DFT results

crystal  case  method  remark  electron affinity (from the bulk band edge, mean of both faces) [eV]
vacuum-separated HfO2 (100) slab containing 6 cation layers and constructed from the monoclinic structure (space group P21/c)  each surface carrying 1 added H2O per 27 Å²  one-shot HSE06 on r2SCAN+rVV10 orbitals and geometries  not checked against measurements; sensitive to the arrangement of H; the k-mesh can miss a band edge  1.91